Simulation summary

Ca2NiPtGa (Imm2), at 6 GPa by r2SCAN => N(E) within ~0.2 eV of EF 0.466 states/eV per atom
Mg2Ga2S5 (P-3m1) by PET-OMAD-S+D3(BJ) (machine-learned potential) => E_form -1.16 eV per atom
MgHfO3 (Cmcm) by MACE-MPA-0 (machine-learned potential) => lowest q = 0 optical phonon frequency ν_opt (minus sign if imaginary) -76.47 cm^-1
GaBAl4N6 (Cm) by r2SCAN+D3(BJ)-ATM => average volume per atom 9.7 Å³ per atom